Simulation summary

Cs2TeICl5 (space group I4mm, tetragonal) | r2SCAN (remark: doubtful: the cell and its end members may not have kept one structure) | energy of mixing from Cs2TeI6 and Cs2TeCl6 in the Fm-3m structure 17.32 meV/atom